{"formula": "shorted MIM capacitor with a wurtzite GaN(0001) layer and SrVO₃(001) electrodes (VO₂ termination)", "case": "8 cation planes thick, cubic perovskite SrVO3 strained to fit the film, abrupt single-domain model, planes counted from the interface that the polarization points away from", "xc": "r2SCAN+rVV10", "remark": "not checked against measurements; an electrode reconstructed", "PDOS of cation plane 7 at the Fermi level [per eV per cation]": 0.0052, "PDOS of cation plane 8 at the Fermi level [per eV per cation]": 0.034}
{"formula": "zincblende GaAs", "sg": "F-43m", "case": "Va_As–Hᵢ center, net spin 0 μB at charge 0 and 1 μB at charge -1, in a metastable form at charge 0 and -1", "xc": "HISS", "remark": "one charge is never the lowest (negative U); from an extrapolated curve; such values missed their lab check", "Franck–Condon relaxation energy in charge state -1 after a vertical transition from charge state 0 [eV]": 0.51, "S_HR in charge state -1, from the geometry of charge state 0": 36}
{"formula": "cubic Y₂O₃", "sg": "Ia-3", "case": "Fe_Y center, on the Y site with 6 O neighbours at a mean 2.28 Å, net spin 5 μB at charge 0 and 4 μB at charge -1", "xc": "HSE06", "total mass-weighted distortion ΔQ (0/-1) [amu^½ Å]": 1.86, "largest single-atom relaxation between charge states 0 and -1 [angstrom]": 0.18}
{"formula": "(101) surface of α-cristobalite (SiO₂) with 4.9 Cl nm⁻²", "case": "one impact of a neutral 25 eV Ar atom, incident along the normal, aimed at a point 0.1 Å from the highest Si atom, on a line that passes 0.79 Å from Cl 1.9 Å above the top and 0.10 Å from Si at the top, slab at 0 K", "xc": "r2SCAN", "remark": "not checked against measurements; one trajectory, not a mean", "net energy change of the relaxed slab plus any departed species at rest, relative to the pristine slab and the free projectile [eV]": 4.66}
{"formula": "bare Ta(110)", "case": "ordered monolayer of the phosphonic acid C4H11O3P (R-PO(OH)2 → RPO3* + H2, R = butyl), 3.72 molecules per nm², 2 per cell", "xc": "rev-vdW-DF2", "remark": "this kind of calculation missed its lab check; such tilts were far too large", "average inclination of the tails to the substrate normal [deg]": 57.5}
{"formula": "monoclinic HfO2", "sg": "P21/c", "case": "Ta on Hf's site next to interstitial H, charge -1, spin 1/2, about C1 symmetry, nucleus: Hf with 7 O at 2.01 to 2.28 Å, 3.9 Å from the atom with the most spin", "xc": "DD-PBE0 on HSE06 geometries", "remark": "hardly checked against measurements for such a metal; the isotropic part lacks core polarization", "isotropic component of the ¹⁷⁷Hf hyperfine tensor [MHz]": 7.18, "dipolar ¹⁷⁷Hf hyperfine coupling constant T (A∥ = a_iso + 2T) [MHz]": 0.41}
{"formula": "Ti diffusing along the (11-23)[1-100] STGB of hcp Ru", "xc": "PBEsol", "remark": "the same calculation in r2SCAN missed its lab check; may depend on the cell's width", "activation enthalpy of diffusion in the [11-2-2] direction, including any defect formation enthalpy [eV]": 2.82, "minimum activation energy over directions, referenced to bulk diffusion [eV]": -2.57, "Q_gb − Q_v + E_seg (minimum over directions, E_seg < 0 for segregation) [eV]": -3.44}
{"formula": "gas-phase ligand exchange NbH3Cp2 + Al(CH3)3 → NbH3(CH3)Cp + Al(CH3)2Cp", "xc": "ωB97M-V//ωB97X-D3(BJ)", "remark": "not checked against measurements", "H(products) − H(reactants) at 298 K [kJ mol⁻¹]": 214.1, "reaction Gibbs energy Δ_rG at 100 °C and 1 bar [kJ mol⁻¹]": 197.3, "reaction Gibbs energy Δ_rG at 200 °C and 1 bar [kJ mol⁻¹]": 192.8, "reaction Gibbs energy Δ_rG at 300 °C and 1 bar [kJ mol⁻¹]": 188.1, "reaction Gibbs energy Δ_rG at 400 °C and 1 bar [kJ mol⁻¹]": 183.4}
{"formula": "amorphous indium gallium oxide with an atomic In:Ga ratio of 1:1", "case": "O atom (bonded to 1 In and 2 Ga; 3.35 Å from the defect) at an O vacancy (charge +2; the missing O was bonded to 1 In and 2 Ga; nearest metals Ga at 1.7 Å, Ga at 1.8 Å, In at 2.1 Å, Ga at 2.9 Å and Ga at 3.2 Å)", "xc": "r2SCAN", "remark": "such values missed their lab check; a learned potential made the glass; includes a lasting rearrangement of the glass", "oxygen-17 quadrupolar coupling C_Q [MHz]": 5.71, "quadrupolar asymmetry parameter η_Q": 0.37}
{"formula": "uncovered (10-10) surface of hexagonal wurtzite-type ZnO", "case": "ordered monolayer of the carboxylic acid C19H38O2 (R-COOH → RCOO* + H*, R = octadecyl, H* on a surface anion)", "xc": "r2SCAN+rVV10 on rev-vdW-DF2 geometries", "remark": "not checked against measurements; a small difference, which magnifies errors", "energy change per molecule added on taking the packing density from 2.98 to 3.98 per nm² (negative if energy is released) [eV]": -3.1, "energy change per molecule added on taking the packing density from 3.98 to 4.47 per nm² (negative if energy is released) [eV]": -2.6}
{"formula": "α-Al₂O₃", "case": "Wᵢ center, net spin 0 μB at charge 0 and 1 μB at charge -1", "xc": "DD-r2SCAN", "remark": "a lower electronic state was found; one charge is never the lowest (negative U); one vibration describes it poorly; from an extrapolated curve; such barriers missed their lab check, and real ones can be far lower", "classical e⁻ capture barrier (CCD curve crossing, q_initial = 0) [eV]": 0.45, "electron capture barrier from Marcus theory (initial charge state 0) [eV]": 0.19, "Marcus-theory energy barrier to hole capture, initial charge -1 [eV]": 2.28}
{"formula": "perovskite SrHfO3 with 1 Mg for Hf and 1 W for Hf in 8 formula units", "case": "lowest arrangement found, stress-free, space group P-1, pseudocubic axes a ≤ b ≤ c, single domain at 0 K and fixed strain", "xc": "LDA", "remark": "the same calculation in r2SCAN+rVV10 missed its lab check", "mean static dielectric constant ε_0": 33.2, "static dielectric constant ε_0 in the a direction": 36.4, "b-axis static k value": 34.3, "zero-frequency relative permittivity for E ∥ c": 28.9}